Calculated properties

[MACE-MPA-0 (machine-learned potential)] LiCu3 (I4/mmm): heat of formation = 0.0 eV per atom
[r²SCAN-L] ZrNiAuSi2 (I-4m2, #119): DOS within ~0.4 eV of EF = 0.382 states/eV per atom
[HSE] AgAlSe2 (Pmn2_1, #31) (remark: doubtful: it includes the strain energy of another functional's geometry): heat of formation = -0.7 eV per atom
[r²SCAN] Ba2CPNIBr (Cm), 1 + 1 superlattice: direction-averaged hole mass mh (harmonic mean) = 1.954 m0, optical transition energy (median) = 6.721 eV